When the fluorine–boron complex (F(C)–B(C)) in 4H-carborundum (P63mc, no. 186) (4H polytype, 0 charge state, C site with 4 Si neighbors at 1.89 Å) is calculated with r2SCAN (remark: such values missed their lab check), the C 1s binding-energy shift from the defect-free crystal in the initial-state approximation (average of 2 atoms 2.4 Å from the defect center) is -0.06 eV, the initial-state C 1s core-level shift ΔE_B with respect to the perfect crystal for the atom at 3.1 Å from the defect centre is -0.14 eV, the C 1s binding-energy shift from the defect-free crystal in the initial-state approximation (average of 2 atoms 3.4 Å from the defect center) is 0.54 eV, the initial-state C 1s core-level shift ΔE_B with respect to the perfect crystal for the atom at 3.8 Å from the defect centre is 0.16 eV and the initial-state C 1s core-level shift ΔE_B with respect to the perfect crystal for the atom at 3.9 Å from the defect centre is 0.11 eV.